Calculated properties

Within rev-vdW-DF2+SOC, a (001) surface slab of VCuAl (about 8 Å thick, with Mn for the outermost Cu) is found to have an electronic DOS in a window of about ±0.2 eV centered on the Fermi energy of 0.932 states/eV per atom, a largest single-site spin moment (m_max) of 3.610 μ_B and a max. abs. orbital moment on a single atom of 0.020 μ_B.
Within hybrid DFT (HSE06), a neutral Au interstitial in RbAuI4O12 (P1) (36-atom cell) is found to have a greatest distance moved by any host atom of 0.468 Å.
Within HSE12s, a (001) surface slab of iron(II) fluoride (about 10 Å thick, with Br for the outermost F) (remark: doubtful: the result may owe much to the strain of another method's geometry) is found to have a conduction band minimum below the vacuum level of 3.24 eV.
ZrScIr3In2 (Pm) was studied in hybrid DFT (HSE06), where its electronic DOS in a window of about ±0.4 eV centered on the Fermi energy equals 0.492 states/eV per atom.
Within DFT (r2SCAN), VPd2Au (11-20) (No. 160) (6.9 Å film) is found to have a γ_surf of 1.65 J m⁻².
Within HSE06+D3(BJ), Sn2GeSSe5 (No. 8) is found to have a theoretical band gap Eg of 1.14 eV.
An isolated sheet of ZrTeS4 (No. 10) (2 layers) was studied in r²SCAN+D3(BJ) (remark: doubtful), where its me* equals 0.44 m_e.
A neutral missing Cl atom in MgMnBi2S4Cl2 (No. 12) (30-atom cell, from the pure elements) was studied in r²SCAN+rVV10 (remark: not the ground state), where its defect formation enthalpy ΔHf equals 3.95 eV.
SrCa2N2 (11-20) (No. 164) (7.9 Å film) was studied in mBEEF, where its conduction band minimum below the vacuum level equals 2.08 eV.
Within MS-PBEl, a neutral Pd vacancy in V6PdAl (Pm-3) (32-atom cell, from the pure elements) (remark: doubtful: it includes the strain energy of another functional's geometry) is found to have a defect formation enthalpy ΔHf of 4.02 eV.
ZrIr4Sn6 (No. 121) was studied in DFT (PBEsol), where its electronic DOS in a window of about ±0.4 eV centered on the Fermi energy equals 0.442 states/eV per atom.
CaPdGa11 (P-1) was studied in DFT (PBEsol), where its electronic DOS in a window of about ±0.4 eV centered on the Fermi energy equals 0.357 states/eV per atom.